Simulation summary

1. trigonal Al₃AgTi [P3m1, No. 156]: optB86b-vdW electronic DOS in a window of about ±0.2 eV centered on the Fermi energy 0.639 states/eV per atom
2. K2NiF4-type ZrBa₂O₄, under biaxial strain of -1.5% in the (001) plane: DFT (r2SCAN) lowest zone-centre optic mode frequency (negative when imaginary) 87.84 cm^-1, average ε∞ 4.169, static refractive index n(0) averaged over directions 2.042, signed birefringence (nε − nω) 0.019
3. A15 V3Au [Pm-3n]: hybrid DFT (HSE06) (remark: without LO-TO splitting) highest-frequency Γ mode without LO–TO splitting 278 cm^-1
4. Sr2InO3Cl [P4/nmm]: DFT (PBEsol) lowest zone-centre optic mode frequency (negative when imaginary) -75.90 cm^-1, average ε∞ 3.933, static refractive index n(0) averaged over directions 1.983, signed birefringence (nε − nω) -0.006
5. trigonal MgGeN₂ [P3m1, No. 156]: DFT (PBEsol) stiffness matrix element C33 281.1 GPa, stiffness matrix element C44 55.05 GPa, ν (Hill average) 0.280, longitudinal sound velocity vl (polycrystalline) 7.363 km/s, shear sound speed (polycrystalline) 4.071 km/s, ΘD (elastic) 590.3 K
6. trigonal ordered MgSn₂Se₂.₅Te₀.₅ [P3m1, No. 156]: MACE-MPA-0 (machine-learned potential) polycrystalline shear modulus in the Voigt-Reuss-Hill approximation 19.88 GPa, Hill-averaged Young's modulus 52.09 GPa, stiffness matrix element C11 68.59 GPa, stiffness matrix element C12 30.67 GPa, stiffness matrix element C13 35.71 GPa, stiffness matrix element C33 70.80 GPa
7. cubic AgLiS [F-43m, No. 216]: PET-OMAD-S (machine-learned potential) volume 17.0 Å³/atom
8. In2Al3GaAs4P2 [Cm], at 4 GPa: GFN1-xTB (tight binding) (remark: without LO-TO splitting) highest-frequency Γ mode without LO–TO splitting 435 cm^-1
9. L12 GaFe₃ [Pm-3m, No. 221]: vdW-DF2 net spin moment 1.73 Bohr magnetons per atom
10. trigonal SnTi₂S₂Se₄ [P3m1, No. 156]: rVV10 volume 23.1 Å³/atom
11. Heusler AlPd₂Zr [Fm-3m, No. 225]: DFT (r2SCAN) lowest zone-centre optic mode frequency (negative when imaginary) 67.64 cm^-1
12. tetragonal Pb₂OSe [I-42d, No. 122]: PET-OMat-S (machine-learned potential) (remark: doubtful: it relaxed to a cell whose proportions differ from the given one's by over 8%) lowest zone-centre optic mode frequency (negative when imaginary) -68.27 cm^-1
13. tetragonal W₃Si₄ [I4/mmm, No. 139]: hybrid DFT (HSE06) electronic DOS in a window of about ±0.2 eV centered on the Fermi energy 0.145 states/eV per atom
14. hexagonal Ni₂W [P6/mmm, No. 191]: WC (remark: without LO-TO splitting) highest-frequency Γ mode without LO–TO splitting 349 cm^-1
15. monoclinic ordered LaTe₀.₂₅Se₀.₇₅At [Cm, No. 8]: HSE06+D3(BJ) theoretical direct gap Eg,dir 2.909 eV, hole eff. mass (directional harmonic avg.) 0.502 mₑ, polycrystalline shear modulus in the Voigt-Reuss-Hill approximation 9.59 GPa, Hill-averaged Young's modulus 25.80 GPa, ν (Hill average) 0.345
16. SnHfO3 [R3m], started as R3m: DFT-LDA average ε∞ 5.867, static refractive index n(0) averaged over directions 2.422, signed birefringence (nε − nω) -0.081